Compound  Case  Functional  Defect formation energy [eV]
nisbite (nickel diantimonide)  neutral Sb self-interstitial, 24-atom cell, Ni-rich  PBEsol  2.9